Simulation summary

r²SCAN+rVV10 gives substitutional O on the Se site in freestanding InSe monolayer (remark: a lower bound, as the guest's own compounds aren't counted; not checked against measurements) an energy of formation when neutral, indium-rich, taking oxygen from O2 gas of -2.27 eV and an energy of formation when neutral, selenium-rich, taking oxygen from O2 gas of -1.07 eV.
HSE06 on r²SCAN geometries gives an O atom (bonded to 2 In, 1 Ga and 1 Zn at 1.84 to 2.65 Å) in amorphous InGaZnO4 of low density (5.53 g/cm³) (defect-free, quenched sample 6) (remark: such values missed their lab check; a learned potential made the glass) a ¹⁷O quadrupolar coupling constant C_Q of 2.26 MHz.
optB88-vdW//rev-vdW-DF2 gives CoAl(110) slab with Al/Co termination and an OH adsorbate layer (supercell area of 0.91 nm²) (remark: not checked against measurements; the surface itself rearranges) a mean energy of formation per adsorbate from H2O(g) and H2(g) at 17.6 per nm² of -0.83 eV.
PBE0-D3(BJ)/SMD//B3LYP-D4 gives Ge-H bond cleavage in GeH2(SiH3)-H (a cluster model of SiGe) by F⁻ in aqueous solution (direct mechanism with no adduct intermediate, 3 additional explicit waters, etchant concentration 1 mol/L) (remark: this method missed its lab check) a G(reactant complex) − G(separated reactants) at 25 °C of 33.6 kJ mol⁻¹, a relative Gibbs free energy of the TS for Ge–F formation, Ge–H cleavage and H transfer at 25 °C (separated reactants = 0) of 175.9 kJ mol⁻¹ and a relative Gibbs energy of the post-reaction complex (25 °C, separated reactants as zero) of 61.5 kJ mol⁻¹.